Calculated properties

triclinic scandium zirconium oxide (Sc2Zr3O9) (P-1)
functional: DFT-r2SCAN
electronic contribution to the dielectric constant: 4.79
lowest zone-centre optical mode frequency: -54 cm⁻¹
highest zone-centre phonon wavenumber with the longitudinal-optical (LO) correction: 760 cm⁻¹

tetragonal thallium silver selenide (TlAgSe) (P4/nmm)
functional: DFT-r2SCAN
electronic contribution to the dielectric constant: 12.73

tetragonal B2BeSe4 (P42/m)
functional: DFT-r2SCAN
electronic contribution to the dielectric constant: 3.67
lowest zone-centre optical mode frequency: 23 cm⁻¹
highest zone-centre phonon wavenumber with the longitudinal-optical (LO) correction: 841 cm⁻¹
Pekar factor 1/ε∞ − 1/ε_0: 0.0555

trigonal potassium sodium beryllium fluoride (K3NaBe2F8) (P-3m1)
functional: DFT-r2SCAN
electronic contribution to the dielectric constant: 1.89
lowest optic-mode frequency ω_opt,min: -11 cm⁻¹
highest zone-centre phonon wavenumber with the longitudinal-optical (LO) correction: 983 cm⁻¹

orthorhombic barium gallium nitride (Ba3Ga2N4) (Pnna)
functional: DFT-r2SCAN
electronic contribution to the dielectric constant: 6.36
lowest zone-centre optical mode frequency: 27 cm⁻¹
highest zone-centre phonon wavenumber with the longitudinal-optical (LO) correction: 611 cm⁻¹
mean wavenumber of the polar vibrational modes: 54 cm⁻¹

orthorhombic sodium copper arsenide (Na2CuAs) (Cmcm)
functional: DFT-r2SCAN
electronic contribution to the dielectric constant: 9.31
lowest zone-centre optical mode frequency: 97 cm⁻¹
highest zone-centre phonon wavenumber with the longitudinal-optical (LO) correction: 306 cm⁻¹

tetragonal GeO4Po (I41/a)
functional: DFT-r2SCAN
electronic contribution to the dielectric constant: 5.62
lowest optic-mode frequency ω_opt,min: 86 cm⁻¹
highest zone-centre phonon wavenumber with the longitudinal-optical (LO) correction: 788 cm⁻¹

orthorhombic Ge2O9Sr2Te (I222)
functional: DFT-r2SCAN
electronic contribution to the dielectric constant: 3.42
lowest zone-centre optical mode frequency: 85 cm⁻¹
highest zone-centre phonon wavenumber with the longitudinal-optical (LO) correction: 756 cm⁻¹
mean wavenumber of the polar vibrational modes: 209 cm⁻¹